| formula | space group | case | functional | remark | result |
|---|---|---|---|---|---|
| amorphous In-Ga-Zn oxide (In:Ga:Zn = 2:1:1) | - | H atom (neighbours In at 1.74 Å (which has 4 O); nearest O at 2.55 and 2.84 Å) at an O vacancy holding one H (charge -1; as H on metal; the missing O was bonded to 2 In and 1 Ga; nearest metals Ga at 1.5 Å, In at 1.7 Å, In at 2.3 Å, Ga at 3.8 Å and In at 3.9 Å) | LAK on r2SCAN geometries | such values missed their lab check, which had only other elements; a learned potential made the glass; metals trap two of the electrons, and in HSE06 such forms are almost never as stable as charge +1 | quadrupole coupling C_Q of ²H 0.059 MHz; field-gradient asymmetry η 0.10 |
| bare AlAs(110) surface | - | reaction Mg(C5H5)2(g) → MgC5H5* + C5H5* (dissociative adsorption; MgC5H5 goes to the As atom and C5H5 to the Al atom) at two bonded surface atoms (bare Al and bare As), 1.36 nm² cell | HSE06-D3(BJ)//r2SCAN+rVV10 | not checked against measurements | adsorption energy before reaction (negative if bound) -1.47 eV; reaction energy (from the separated reactants to the product, at the best site found) -1.58 eV |
| ordered In0.125Al0.875N | #8 | Zn incorporated on the In sublattice (Zn_In), an ordered alloy | DFT-HSE06 | a charge may not be stable; a lower state may be missing; not checked against measurements | zero phonon line (electron capture at charge 0) 3.70 eV; relaxation energy (electron capture at charge 0) 0.61 eV; mean phonon energy (electron capture at charge 0) 73 meV; lower bound on the Huang Rhys factor (electron capture at charge 0) 8.4; classical barrier to nonradiative capture (electron capture at charge 0) 3.87 eV; emission peak if radiative (electron capture at charge 0) 3.08 eV |
| reaction Cu(P(CH3)3)(acac)* + O* → Cu(CH3C(O)CHC(CH2)O)(P(CH3)3)* + OH* on Cu(111) | - | acac: acetylacetonate | rev-vdW-DF2 | - | C-H distance in the transition state (breaking bond) 1.42 Å; H-O distance in the transition state (forming bond) 1.20 Å; magnitude of the transition state's imaginary frequency (rigid slab) 1107 cm-1; net Bader charge on the adsorbate in the transition state -0.97 e; zero-point correction to the forward barrier -0.14 eV |
| C15b Cu5Zr | - | r2SCAN structure | DFT-r2SCAN | - | product ρλ of resistivity and mean free path (constant mean free path) 11.2 ×10⁻¹⁶ Ω m² |
| gaseous CH2FCH=CH2 | - | name: 3-fluoropropene | r2SCAN-D4//ωB97X-D3(BJ) | not checked against measurements; the ion is at best metastable | adiabatic electron affinity (the anion is in loosely held pieces) 0.00 eV; anion vertical detachment energy (the anion is in loosely held pieces) 3.30 eV |
| Cu2O(100) with a bridging OH density of 5.6 nm⁻², as a model of the native oxide on Cu | - | reaction [C4H9S]* + MoCl5 → Cl* + [C4H9S]MoCl4 at a full inhibitor layer of butanethiol (bound by BuSH + OH* → C4H9S* + H2O; 5.6 per nm²), 1.43 nm² cell, gas at 10 Pa | transition-state theory on optB88-vdW//r2SCAN+rVV10 | not checked against measurements; a higher saddle may lie on the way; a surface atom is drawn up, over an unknown barrier; from a constrained structure, not a true saddle; includes a rearrangement of the surface; other bonds change too; the top may be a constrained point on the way into the layer; with estimated vibrations | log10 of the reverse rate constant in s⁻¹ (400 °C) 5.9 |
| aqueous conversion of [Cu(C6H6NO6)(H2O)]²⁻ (roughly tetrahedral, singlet, ligand bound by 1 amine N and 2 carboxyl O) to [Cu(C6H6NO6)]²⁻ (tetrahedral, singlet, ligand bound by 1 amine N and 3 carboxyl O) | - | balanced by liquid water; ligand, in any protonation state: nitrilotriacetate | PBE0-D3(BJ)/SMD//B3LYP-D4 with no outer waters | not checked against measurements | standard Gibbs energy change at 25 °C 2.1 kJ/mol |